AlGaBN3 [#156] by mBJ (remark: doubtful) => mh* (harmonic average over directions) 0.729 m0
HfSn2S6 [#164], (0001) biaxial strain, ε∥ = -3%, ε⊥ = 0 by r2SCAN+D3(BJ) => mh* (harmonic average over directions) 0.390 m0, strain energy 24.77 meV atom⁻¹, average in-plane normal stress (+ tensile, − compressive) -6.094 GPa
ScSbSeTe2, sheet, +1% biaxial strain in its plane by GLLB-SC => mh* (harmonic average over directions) 0.267 m0
CdZnS2 [Ima2] by r2SCAN => mh* (harmonic average over directions) 0.416 m0
In2ZnSe4 [#39] by PBEsol (remark: doubtful) => mh* (harmonic average over directions) 0.219 m0
Sn8S3Se3Te2 [#6] by revTPSS => mh* (harmonic average over directions) 0.340 m0
AlScYN3 [#12] by PBE => mh* (harmonic average over directions) 0.409 m0
Al2SeS [P-6m2] by PBE+D3 => mh* (harmonic average over directions) 0.504 m0
As2Te3, nanosheet, biaxial in-plane strain ε = +4.8% by WC (remark: doubtful: the gap is so narrow that the bands may be inverted) => mh* (harmonic average over directions) 0.686 m0
Sn2CdMgO4 [#6] by r2SCAN => mh* (harmonic average over directions) 1.137 m0
ZrHfBa2O6 [#225], uniaxially strained by -1.5% along [110] by PBE (remark: doubtful) => mh* (harmonic average over directions) 1.209 m0
Al2GaSc2N5 [#166] by LDA => mh* (harmonic average over directions) 0.629 m0
Ge2Si [Imma], +0.75% shear strain between [001] and [100] by rev-vdW-DF2 => mh* (harmonic average over directions) 0.081 m0, strain energy 0.248 meV atom⁻¹, τ_shear 0.466 GPa
C5Si [#156] by r2SCAN => mh* (harmonic average over directions) 0.498 m0
Mg2GeZn2O5 [R3m], on the lattice of Mg2CdZn2O5 by PW91 => mh* (harmonic average over directions) 3.944 m0
SnSi4C5 [P3m1] by vdW-DF-C09 => mh* (harmonic average over directions) 0.575 m0
Sn3HfO8 [#47] by PW91 => mh* (harmonic average over directions) 1.624 m0
CdMgPF [P-6m2] by LDA => mh* (harmonic average over directions) 0.662 m0
Al3ScO6 [#6], lattice parameters set to GaAl3O6 values by mBJ (remark: doubtful) => mh* (harmonic average over directions) 2.788 m0
SnGeO2 [#129], (001) biaxial strain, ε∥ = +1.6%, ε⊥ = 0 by LDA (remark: doubtful) => mh* (harmonic average over directions) 0.695 m0
Rb4SeS4 [#215] by LDA => mh* (harmonic average over directions) 6.748 m0
NbLaBa2O6 [#12], biaxial ε∥ = +1.5%, (010) plane by AM05 (remark: doubtful) => mh* (harmonic average over directions) 2.291 m0
alpha-BeI2 [Ibam] by PBE+D3(BJ) (remark: doubtful) => mh* (harmonic average over directions) 0.722 m0
Li2CuTeS3I [Cm], +2% biaxial strain in the (010) plane, other dimensions held by PBEsol => mh* (harmonic average over directions) 0.743 m0